Crystal	System	Functional	Remark	Result
hydroxylated monoclinic HfO2(001), with 7.6 bridging OH per nm²	Cl atom (bonded to Cl) of intact adsorbed Cl2, coverage 0.95 per nm²	r²SCAN on r²SCAN+rVV10 geometries	-	Bader charge of Cl (ground state) -0.11 e
clean (10-10) surface of AlN	Cl atom (bonded to Si; one of 2 alike) of intact adsorbed SiHCl3, adsorbate coverage of 1.08 per nm²	r²SCAN on r²SCAN+rVV10 geometries	partly dissociated, with a bond stretched by over 18%; at best metastable, as a reacted form is lower	Bader charge of Cl (ground state) -0.73 e; Bader charge of Cl (with the core hole, counting its charge) 0.01 e; adsorbate's gain of Bader electrons with the core hole (which overstates the charge transfer) 0.18
O-covered Ir(111) (0.25 ML, fcc sites, 2×2)	Cl atom (bonded to Mo; Cl-Mo 2.26 Å; one of 2 alike) of intact adsorbed MoCl5, adsorbate coverage of 0.98 per nm²	r²SCAN on r²SCAN+rVV10 geometries	may be in another magnetic state; at best metastable, as a reacted form is lower; a bond of the surface opens	Bader charge of Cl (ground state) -0.41 e; Bader charge of Cl (with the core hole, counting its charge) 0.07 e; adsorbate's gain of Bader electrons with the core hole (which overstates the charge transfer) 0.82
α-cristobalite SiO2(101) with 4.9 single silanols per nm²	Cl atom (in ClH3NSi; bonded to Si) of the adsorbed product of the step O-SiHCl2* + NH3 → O-SiHCl(NH2)* + HCl (earlier: SiHCl3 binds at O-H and loses Cl as HCl), coverage 0.61 per nm²	r²SCAN on r²SCAN+rVV10 geometries	the product may have lower forms	Bader charge of Cl (ground state) -0.77 e; Bader charge of Cl (with the core hole, counting its charge) 0.04 e; adsorbate's gain of Bader electrons with the core hole (which overstates the charge transfer) 0.10
monoclinic ZrO2(-111) hydroxylated to 4.5 bridged OH groups/nm²	Cl atom (in Cl2Hf; bonded to Hf, and to Zr of the surface) of the adsorbed product of the step O-H* + O-HfCl3* → (O)2HfCl2* + HCl (earlier: HfCl4 binds at O-H and loses Cl as HCl), adsorbate coverage of 0.75 per nm²	r²SCAN on r²SCAN+rVV10 geometries	the product may have lower forms	Bader charge of Cl (ground state) -0.70 e; Bader charge of Cl (with the core hole, counting its charge) 0.04 e; adsorbate's gain of Bader electrons with the core hole (which overstates the charge transfer) 0.23
bare TiN(100)	Cl atom (bonded to Ti of the surface) of the adsorbed product of the step AlCl3 → AlCl2* + Cl*, coverage 0.86 per nm²	r²SCAN on r²SCAN+rVV10 geometries	the product may have lower forms	Bader charge of Cl (ground state) -0.67 e; Bader charge of Cl (with the core hole, counting its charge) -0.01 e; adsorbate's gain of Bader electrons with the core hole (which overstates the charge transfer) 0.46